Calculated properties

Q: What does r²SCAN+rVV10 with HSE06 band edges give for InGaSb2 (100) [zincblende (110)] contacted by HfGe2 (010) (remark: this method failed a lab check: a barrier's change between two metals on one substrate)?
A: The electron barrier is 0.04 eV and the hole barrier is 0.08 eV.

Task: estimate the r²SCAN with HSE06 band edges result for a Nb2AlC contact on SiGe (110) (remark: this method failed its lab check).
Answer: electron barrier 0.51 eV and hole barrier 0.52 eV

Q: What does r²SCAN+rVV10 with HSE06 band edges give for Pm-3m NbRh3(100) on F-43m TiCoSb(100) (remark: this method failed a lab check: a barrier's change between two metals on one substrate)?
A: The electron barrier is 0.66 eV and the hole barrier is 0.74 eV.

Q: What does r²SCAN+rVV10 with HSE06 band edges give for cubic GaN (110) contacted by Nb (110) (remark: this method failed a lab check: a barrier's change between two metals on one substrate)?
A: The electron barrier is 0.50 eV and the hole barrier is 2.51 eV.
In the lab, Nb on GaN shows a Schottky barrier for electrons of 0.63 eV (n-type, ideality factor 1.5).

Task: estimate the r²SCAN with hybrid band edges result for amorphous Ti0.6Al0.4O1.8 on Ge (remark: a learned potential made the glass; this method failed its lab check).
Answer: electron barrier 1.26 eV and hole barrier 3.468 eV

Q: What does r²SCAN+rVV10 with HSE06 band edges give for Ba5Ta4O15 (0001) contacted by ZrIr3 (111) (remark: this method failed a lab check: a barrier's change between two metals on one substrate)?
A: The electron barrier is 0.13 eV and the hole barrier is 4.22 eV.

Task: estimate the r²SCAN with hybrid band edges result for the a-Ga0.9Ta0.1O1.6/GaN heterojunction (remark: a learned potential made the glass; this method failed a lab check: barrier for electrons).
Answer: electron barrier 0.451 eV

Task: estimate the r²SCAN+rVV10 with HSE06 band edges result for PbO (001) with a Cd (0001) overlayer.
Answer: electron barrier 0.77 eV

Task: estimate the r²SCAN with HSE06 band edges result for CaSi on BP(001) (remark: this method failed a lab check: a barrier's change between two contacts on one III–V crystal; this method failed a lab check: a barrier's change between two nitrides or other such compounds on Si or Ge).
Answer: electron barrier 0.83 eV and hole barrier 1.12 eV

Q: What does r²SCAN+rVV10 with HSE06 band edges give for Ga2AsP (100) [zincblende (110)] contacted by NdGa2 (10-12) (remark: this method failed a lab check: a barrier's change between two metals on one substrate; 4f levels left out)?
A: The electron barrier is 1.10 eV and the hole barrier is 0.66 eV.

Task: estimate the r²SCAN with hybrid band edges result for the a-YO1.29N0.14/4H-SiC heterojunction (remark: a learned potential made the glass; this method failed a lab check: barrier for electrons).
Answer: electron barrier -0.22 eV

Task: estimate the r²SCAN with HSE06 band edges result for a V3Si contact on Si (001), with Mo segregation (remark: this method failed its lab check).
Answer: electron barrier 0.51 eV and hole barrier 0.61 eV

Task: estimate the r²SCAN with HSE06 band edges result for a Bi contact on AlSb (001) (remark: this method failed a lab check: a barrier's change between two contacts on one III–V crystal; this method failed a lab check: a barrier's change between two nitrides or other such compounds on Si or Ge).
Answer: electron barrier 0.94 eV and hole barrier 0.63 eV

Q: What does r²SCAN+rVV10 with HSE06 band edges give for Sr3P2O8 (0001) contacted by Mo5Si3 (101) (remark: this method failed a lab check: a barrier's change between two metals on one substrate)?
A: The electron barrier is 3.09 eV and the hole barrier is 4.45 eV.

Task: estimate the r²SCAN with HSE06 band edges result for PdSn4 on ZnO(10-10) (remark: this method failed its lab check).
Answer: electron barrier -0.14 eV and hole barrier 2.64 eV

Task: estimate the r²SCAN+rVV10 with HSE06 band edges result for MgO (001) with a W (110) overlayer.
Answer: electron barrier 3.25 eV

Task: estimate the r²SCAN+rVV10 with HSE06 band edges result for Cu2CdSiSe4 (010) contacted by ThNi2 (10-11) (remark: this method failed a lab check: a barrier's change between two metals on one substrate).
Answer: electron barrier 0.39 eV and hole barrier 1.18 eV

Q: What does r²SCAN with HSE06 band edges give for a V2H contact on InP (001) (remark: this method failed its lab check)?
A: The electron barrier is 0.52 eV and the hole barrier is 0.82 eV.

Task: estimate the r²SCAN+rVV10 with HSE06 band edges result for R-3m Pt2Te3(0001) on R-3 CaSnF6(01-12) (remark: this method failed a lab check: a barrier's change between two metals on one substrate).
Answer: electron barrier 1.30 eV and hole barrier 6.67 eV

Task: estimate the r²SCAN+rVV10 with HSE06 band edges result for GeS (100) contacted by ZrN (100) (remark: this method failed a lab check: a barrier's change between two metals on one substrate).
Answer: electron barrier 0.35 eV and hole barrier 1.33 eV

Task: estimate the r²SCAN with hybrid band edges result for amorphous Al0.7Y0.3O1.5 on 4H-SiC (remark: a learned potential made the glass; this method failed a lab check: barrier for electrons).
Answer: electron barrier 0.907 eV

Q: What does r²SCAN+rVV10 with HSE06 band edges give for tetragonal GeO2 (100) contacted by NiSi (111) (remark: this method failed a lab check: a barrier's change between two metals on one substrate)?
A: The electron barrier is -0.02 eV and the hole barrier is 3.77 eV.

Q: What does r²SCAN+rVV10 with HSE06 band edges give for GeS (100) contacted by HoTe (100) (remark: this method failed a lab check: a barrier's change between two metals on one substrate; 4f levels left out)?
A: The electron barrier is 0.27 eV and the hole barrier is 1.41 eV.

Q: What does r²SCAN+rVV10 with HSE06 band edges give for Gd3BiO3 (100) contacted by HfW2 (100) (remark: this method failed a lab check: a barrier's change between two metals on one substrate; 4f levels left out)?
A: The electron barrier is 0.82 eV and the hole barrier is -0.20 eV.